{"formula": "(001)-oriented double perovskite Ca2GaO6Ta surface", "case": "against: GaN", "xc": "band alignment (HSE06, as a correction to r2SCAN)", "remark": "from the mean of two faces 2.0 eV apart; about 1.2 eV more on a face of like energy", "HSE06 limiting barrier height from GaN at the most stable surface [eV]": 0.28}